{"formula": "aminated monoclinic HfO2(001), with 3.8 bridging NH2 and 3.8 bridging OH per nm²", "case": "band of the bend of OH bonded to two Hf (mixed with the rock of CH3 bonded to Si; the lower in wavenumber of 2 such; one mode per cell) at the reacting site after the step N-H* + SiMe3(NMe2) → N-SiMe3* + HNMe2, 1.1 nm² cell", "xc": "rev-vdW-DF2", "remark": "such values missed their lab check in r2SCAN+rVV10; the product may have lower forms", "harmonic vibrational frequency [cm^-1]": 836}